Crystal, Symmetry, Theory, Result
moskvinite-(Y) (KNa2O15Si6Y), -, DFT (r2SCAN), second-order elastic constant C11 146 GPa; second-order elastic constant C12 64.7 GPa; second-order elastic constant C13 29.1 GPa; second-order elastic constant C22 127 GPa; second-order elastic constant C23 39.5 GPa; second-order elastic constant C33 89.5 GPa
CaLaO6V2, Pm, r²SCAN+U, distance between the nearest vanadium and oxygen atoms 1.87 Å; distance between the nearest calcium and oxygen atoms 2.36 Å; distance between the nearest lanthanum and oxygen atoms 2.39 Å
AgCuAl2O4, P-6m2, DFT (r2SCAN), average electron effective mass 0.88 m₀
Li2Pb3Se4, C2/m, r²SCAN+rVV10 shifted to the HSE06 gap, refractive index extrapolated to infinite wavelength 3.36; high-frequency dielectric constant ε∞ 11.3; 589 nm refractive index 4.14; Δn(λ → ∞) 0.143; birefringence at 589 nm 0.344; threshold energy for direct absorption of 1 per micrometer 1.64 eV